symmetric TaN(001)/a-Al₂O₃/TaN(001) capacitor structure, IF2 by DFT (r2SCAN) (remark: one small model of the interface; the same calculation in HSE06 failed its lab check) → electron barrier from the Fermi level to the oxide's CBM 0.66 eV